Computed values

Within RPBE//r2SCAN+rVV10, the etch step (*O)3Si(CH3) + HCl(g) → (*O)3SiCl + CH4(g) (HCl replacing CH3) on hydroxylated (101) face of α-cristobalite (SiO2) bearing 4.9 Q³ silanols per nm² (periodic slab with a lateral area of 1.63 nm²) (remark: r2SCAN+rVV10 missed its lab check on barriers) is found to have an activation barrier (from the adsorbed state) of 2.21 eV.